Simulation summary

Formula & Space group & Case & Theory & Remark & Result & experiment \\
\hline
Na$_3$AgS$_2$ & Ibam & $\mathrm{Ag_{Na}}^{×}$ defect (site 1 of 2), 24-atom supercell & DFT (r2SCAN) & - & mean radial shift ⟨Δr⟩ of the defect's first neighbours (negative if inward) -0.072 Å; largest host-atom relaxation distance 0.109 Å & - \\
orthorhombic barium dichloride & Pnma & (001) facet, 18.7 Å thick layer & DFT-PBEsol & - & surface energy γ 0.29 J/m2 & - \\
MgZn$_4$SeTe$_4$ & Imm2 & (100) facet, 6.5 Å thick layer & DFT-PBEsol & doubtful: it includes the strain energy of another functional's geometry & surface energy γ 0.42 J/m2 & - \\
wurtzite indium monoarsenide & P6$_3$mc & (10-10) facet, 14.9 Å thick layer & PBE+D3(BJ) & - & E$_{vac}$ − E$_{CBM}$ 4.38 eV & InAs (zincblende, F-43m): electron affinity 4.9 eV (298 K) \\
4H-Ag & P63/mmc & (0001) surface, 16.3 Å film & PW91 & - & average DOS within approximately ±0.2 eV of the Fermi level 0.286 states/eV per atom & - \\
TiBrCl$_3$ & P1 & - & r2SCAN+D3(BJ) & - & heat of formation -1.78 eV/atom & - \\
In2GaS4 & P3m1 & neutral In vacancy (4-fold site), 28-atom cell & PBE+D3(BJ) & doubtful & average DOS within approximately ±0.4 eV of the Fermi level 0.119 states/eV per atom & - \\
YHfNi$_4$ & F-43m & - & DFT-PBE & - & volume 14.6 Å³/atom & - \\
L12 PdPt$_3$ & - & (111) facet, 4.6 Å thick layer & DFT-PBE & - & surface energy γ 1.50 J/m2 & - \\
cadmium metagermanate & R-3c & (11-20) facet, 7.9 Å thick layer & DFT-PBEsol & - & surface energy γ 0.91 J/m2 & - \\
HfZr2Se6 & P-31m & sheet, 2 layers & PBE+D3(BJ) & - & nearest-neighbor distance averaged over all atoms 2.674 Å; height difference Δz between the highest and lowest atoms 9.261 Å; avg. interlayer spacing 6.072 Å & - \\
chalcopyrite ZnSnP2 & I-42d & (110) surface, 7.9 Å film & DFT (LDA) & - & calculated smallest valence-to-conduction band gap at the same k-point 1.042 eV & bulk ZnSnP2 (I-42d): band gap 1.45 eV (298 K) \\
Y$_2$PCl$_3$ & P4/mmm & $\mathrm{Te_{P}}$ defect, site fraction 1/4 & DFT-PBE & doubtful: it includes the strain energy of another functional's geometry & substitution energy -0.94 eV & - \\
Y$_4$Al$_2$SnPbSi$_4$ & P-1 & - & DFT (r2SCAN) & - & average DOS within approximately ±0.4 eV of the Fermi level 0.369 states/eV per atom & - \\
TiW2 & Fmmm & - & DFT (r2SCAN) & doubtful: it includes the strain energy of another functional's geometry & heat of formation -0.01 eV/atom & - \\
In2CS & P3m1 & As substituting for C, 1 in 9 & DFT-PBEsol & - & calculated energy gap between occupied and unoccupied states 0.000 eV & - \\
RuNiGe$_2$ & Pmn2$_1$ & (010) facet, 5.7 Å thick layer & DFT-PBE & - & work function φ 4.62 eV & - \\
Ta$_2$BP & R-3m & (11-20) facet, 10.0 Å thick layer & DFT-PBEsol & - & surface energy γ 2.72 J/m2 & - \\
VW2NbS8 & Pmm2 & neutral S vacancy (site 4 of 4), 24-atom cell & hybrid DFT (HSE06) & doubtful & net magnetic moment of the simulation cell (spin only) 1.918 Bohr magnetons & - \\
InGaSSe & R3m & nanosheet, 4-layer & PBE+D3(BJ) & - & calculated smallest valence-to-conduction band gap at the same k-point 0.489 eV & - \\
titanium & Cmcm & - & DFT-PBE & - & average DOS within approximately ±0.4 eV of the Fermi level 1.186 states/eV per atom & - \\
PtPdSi & F-43m & $\mathrm{Ag_{Pd}}$ defect, site fraction 1/8 & DFT-PBE & doubtful & average DOS within approximately ±0.4 eV of the Fermi level 0.418 states/eV per atom & - \\
t-hafnium(IV) oxide & - & (100) facet, 9.0 Å thick layer & DFT (r2SCAN) & - & E$_{vac}$ − E$_{CBM}$ 1.65 eV & HfO2 (phase not stated): electron affinity 2.7 eV \\
TaWS$_4$ & Cm & nanosheet, 2-layer & DFT (LDA) & - & average DOS within approximately ±0.2 eV of the Fermi level 0.454 states/eV per atom & - \\